Formula, Symmetry, Functional, Result
ordered Ni₂Ge₀.₅Si₀.₅, No. 187, PBE, density of states within about 0.2 eV of the Fermi level 0.582 states/eV per atom
Cr6BSnSi, P-6, PET-OMat-S (machine-learned potential), elastic constant C44 69.48 GPa